Computed values

r2SCAN meta-GGA run on (010) orthorhombic TiAl surface [No. 51], 9.7 Å slab finished: mean distance to the nearest neighbour = 2.760 Å, distance between the film's outermost nuclei = 7.704 Å, shortest distance between two atoms = 2.739 Å
DFT (PBEsol) run on (001) orthorhombic Ti5Co6Zn surface [No. 71], 12.4 Å slab finished: mean distance to the nearest neighbour = 2.439 Å, distance between the film's outermost nuclei = 10.57 Å, shortest distance between two atoms = 2.314 Å
r2SCAN meta-GGA run on (110) tetragonal Ti2Pd2GaBi surface [No. 122], 6.5 Å slab finished: mean distance to the nearest neighbour = 2.544 Å, distance between the film's outermost nuclei = 5.054 Å, shortest distance between two atoms = 2.475 Å
r2SCAN meta-GGA run on (100) orthorhombic Ga4AlPSb4 surface [No. 44], 8.5 Å slab finished: mean distance to the nearest neighbour = 2.554 Å, distance between the film's outermost nuclei = 7.507 Å, shortest distance between two atoms = 2.339 Å
DFT (PBEsol) run on (001) tetragonal ScFe4P2 surface [No. 136], 8.8 Å slab finished: mean distance to the nearest neighbour = 2.286 Å, distance between the film's outermost nuclei = 7.250 Å, shortest distance between two atoms = 2.208 Å
r2SCAN meta-GGA run on (110) tetragonal Zr3Pd5 surface [No. 123], 9.7 Å slab finished: mean distance to the nearest neighbour = 2.725 Å, distance between the film's outermost nuclei = 7.361 Å, shortest distance between two atoms = 2.678 Å
r2SCAN meta-GGA run on (110) monoclinic Mg3ZnAl surface [No. 12], 12.5 Å slab finished: mean distance to the nearest neighbour = 2.769 Å, distance between the film's outermost nuclei = 12.12 Å, shortest distance between two atoms = 2.589 Å
r2SCAN meta-GGA run on HfPd4Zn5 [P4/mmm], (101) surface, 9.1 Å film finished: mean distance to the nearest neighbour = 2.580 Å, distance between the film's outermost nuclei = 8.201 Å, shortest distance between two atoms = 2.524 Å
r2SCAN meta-GGA run on (001) orthorhombic Pb2SnS3 surface [No. 71], 12.4 Å slab finished: mean distance to the nearest neighbour = 2.720 Å, distance between the film's outermost nuclei = 10.91 Å, shortest distance between two atoms = 2.677 Å
r2SCAN meta-GGA run on (110) tetragonal TiTaMo2 surface [No. 99], 11.1 Å slab finished: mean distance to the nearest neighbour = 2.668 Å, distance between the film's outermost nuclei = 8.780 Å, shortest distance between two atoms = 2.594 Å
HSE06 hybrid DFT run on (100) tetragonal Sr2ScO3Cl surface [No. 129], 6.1 Å slab finished: mean distance to the nearest neighbour = 2.269 Å, distance between the film's outermost nuclei = 4.285 Å, shortest distance between two atoms = 1.963 Å
HSE06+D3 run on monoclinic Zr4S7Se [No. 8], sheet, 1L finished: mean distance to the nearest neighbour = 2.566 Å, height between the outermost atoms = 3.064 Å, lattice constant a = 7.360 Å